[hybrid DFT (HSE06)] ordered Hf₀.₅Zr₀.₅O₂ (Pc), nearest-neighbor W_Hf–V_O pair, polar orthorhombic phase, Hf and Zr in alternate (001) planes, charge +1, spin 1/2, on the O site with 2 Hf and 2 Zr at a mean 2.19 Å, about C1 symmetry, nucleus: O with 1 W at 2.14 Å, 2 Zr at 2.16 to 2.23 Å, 1 Hf at 2.17 Å and 1 O at 2.45 Å, 2.14 Å from the atom with the most spin: smallest-magnitude principal value of the ¹⁷O hyperfine tensor = -3.60 MHz, oxygen-17 hyperfine interaction tensor eigenvalue with the middle absolute value = 4.13 MHz, largest-magnitude principal value of the ¹⁷O hyperfine tensor = 8.23 MHz, core-polarization contribution to the ¹⁷O isotropic hyperfine coupling constant = 0.81 MHz